Simulation summary

SrB2S4 (Cc) by r²SCAN → compression modulus 38 GPa
SrPd2AsP (I4/mmm) by r²SCAN → compression modulus 96 GPa